Simulation summary

[r²SCAN+rVV10] AlAgP2Se6 in C2, no. 5: volume per atom = 23.6 Å³/atom
[r2SCAN meta-GGA] Be4TaHf in P6/mmm, no. 191: crystal density = 8.98 g cm⁻³, energy above the convex hull of competing phases = 17 meV per atom, cohesive energy of the solid = 5.14 eV atom⁻¹, N(EF) = 0.35 per eV per atom
[r2SCAN meta-GGA] HfNiGa in P-62m: formation energy from the elements = -0.68 eV atom⁻¹
[r²SCAN+rVV10] SnBeCu2Te4 in Pc, no. 7: B0 = 56 GPa